| Formula | System | Method | Remark | Mole fraction (at the temperature where the vapor pressure is 1 Torr) |
|---|---|---|---|---|
| gaseous AlC5H12N in the saturated vapor over solid Al2(C5H10N)2H4 (C5H10N has SMILES C1CC[N-]CC1) | molecular crystal, space group P21/c, 2 formula units per primitive cell | r²SCAN+rVV10//rev-vdW-DF2 | the same calculation in rev-vdW-DF2 missed its lab check on differences between like compounds; melting and decomposition are ignored | 1.6e-10 |
| gaseous CuC5F6HN2 in the saturated vapor over solid Cu3(C5HF6N2)3 (C5HF6N2 has SMILES FC(F)(F)c1cc(C(F)(F)F)[n-]n1) | molecular crystal, space group P-1, 2 formula units per primitive cell | rev-vdW-DF2 | this method missed its lab check on differences between like compounds; melting and decomposition are ignored; this method overstates metal-organics' vapor pressures, on average over tenfold; a very soft mode may overstate the entropy and pressure; this functional's sublimation energies depend on the pseudopotentials | 1.5e-20 |
| gaseous CuC8H17N2 in the saturated vapor over solid Cu2(iPr-amd)2 | molecular crystal, space group C2/c, 4 formula units per primitive cell | rev-vdW-DF2 | this method missed its lab check on differences between like compounds; melting and decomposition are ignored; this method overstates metal-organics' vapor pressures, on average over tenfold; a very soft mode may overstate the entropy and pressure; this functional's sublimation energies depend on the pseudopotentials | 2.3e-16 |
| gaseous Ga2(C4H7O3)2(Me)4 in the saturated vapor over solid Ga2(C4H7O3)2(Me)4 (C4H7O3 has SMILES COC(=O)C(C)[O-]) | molecular crystal, space group P21, 2 formula units per primitive cell | r²SCAN+rVV10//rev-vdW-DF2 | the same calculation in rev-vdW-DF2 missed its lab check on differences between like compounds; melting and decomposition are ignored | 0.98 |
| gaseous Hf2(C8H14NO2)2(OiPr)6 in the saturated vapor over solid Hf2(C8H14NO2)2(OiPr)6 (C8H14NO2 has SMILES COCCN=C(C)C=C(C)[O-]) | molecular crystal, space group P-1, 1 formula unit per primitive cell, hypothetical packing copied from the Zr analogue | r²SCAN+rVV10//rev-vdW-DF2 | the same calculation in rev-vdW-DF2 missed its lab check on differences between like compounds; melting and decomposition are ignored | 0.0083 |
| gaseous Cu2(C6H6F9O3P)4(O2CCF3)2 in the saturated vapor over solid Cu2(C6H6F9O3P)4(O2CCF3)2 (C6H6F9O3P has SMILES FC(F)(F)COP(OCC(F)(F)F)OCC(F)(F)F) | molecular crystal, space group P21/c, 2 formula units per primitive cell, an ordered model of a disordered crystal | PBE0-D4//rev-vdW-DF2 | the same calculation in rev-vdW-DF2 missed its lab check on differences between like compounds; melting and decomposition are ignored; this method overstates metal-organics' vapor pressures, on average over tenfold; a very soft mode may overstate the entropy and pressure | 0.79 |
| gaseous KC3H9OSi in the saturated vapor over solid K4(OSiMe3)4 | molecular crystal, space group F-43c, 2 formula units per primitive cell | rev-vdW-DF2 | this method missed its lab check on differences between like compounds; melting and decomposition are ignored; this method overstates metal-organics' vapor pressures, on average over tenfold; this functional's sublimation energies depend on the pseudopotentials | 5.2e-06 |
| gaseous InC6H16NO in the saturated vapor over solid In2(dmae)2(Me)4 | molecular crystal, space group Pna21 | r²SCAN+rVV10//rev-vdW-DF2 | the same calculation in rev-vdW-DF2 missed its lab check on differences between like compounds; melting and decomposition are ignored | 0.00021 |